Task: estimate the EV93 result for the Co₄PtNi₂ (112̄0) surface (space group No. 160) (5.1 Å thin film).
Answer: density of states within about 0.2 eV of the Fermi level 1.179 states/eV per atom, spin polarisation near the Fermi level -70.61 % and largest spin moment on one atom 1.994 μB

Q: What does DFT (r2SCAN) give for the KNa₂VSe₄ (100) surface (space group No. 121) (3.7 Å thin film)?
A: The electron affinity is 3.95 eV.

Q: What does hybrid DFT (HSE06) give for the Ru₂Ni₂Cu₃ (112̄0) surface (space group No. 160) (3.9 Å thin film) (remark: doubtful)?
A: The magnetic moment is 0.67 μB per atom.

Q: What does DFT-PBEsol give for the Sr₂Cu₂CoO₂Se₂ (100) surface (space group No. 139) (7.8 Å thin film)?
A: The surface energy is 0.84 J/m².

Task: estimate the DFT-PBEsol result for a neutral gallium vacancy defect (Vac_Ga) (site 2 of 4) in Ga₄Al₃As₇ (space group No. 44) (28-site supercell).
Answer: mean outward shift of the defect site's first shell of neighbours -0.219 Å and largest shift of a host atom 0.277 Å

Q: What does hybrid DFT (HSE06) give for a neutral Mg vacancy in CaMg4Au2 (space group P42/mnm) (28-atom cell, from the pure elements) (remark: doubtful: it includes the strain energy of another functional's geometry)?
A: The formation energy is 1.23 eV.

Q: What does PET-OMAD-S (machine-learned potential) give for MgCd₅Zn₆S₉Se₃ (space group No. 8) (close dopant pair)?
A: The interaction energy of the pair (negative for attraction) is 0.017 eV.

Task: estimate the hybrid DFT (HSE06) result for the AuAsTe (010) surface (space group No. 8) (10.0 Å thin film).
Answer: computed band gap 0.00 eV

Q: What does DFT-PBEsol give for a neutral chromium vacancy defect (Vac_Cr) (4-fold site) in MgCr₆P₄ (space group No. 187) (33-site supercell)?
A: The density of states within about 0.4 eV of the Fermi level is 0.959 states/eV per atom, the spin polarisation near the Fermi level is -1.51 % and the largest spin moment on one atom is 0.431 μB.

Task: estimate the DFT (LDA) result for carbon on the nitrogen site (C_N) in Ti₃TaN (space group No. 221) (site fraction 1/8) (remark: doubtful: it includes the strain energy of another functional's geometry).
Answer: substitution energy 3.42 eV

Q: What does DFT-PBEsol give for a neutral indium antisite on the scandium site (In_Sc) (site 2 of 2) in Sc₃InAl₂N₆ (space group No. 12) (36-atom supercell, elemental reference states)?
A: The formation energy is 4.83 eV.

Q: What does DFT-PBEsol give for the (11-20) surface of CoPt3 (space group R-3m) (8.2 Å film)?
A: The work function is 5.20 eV.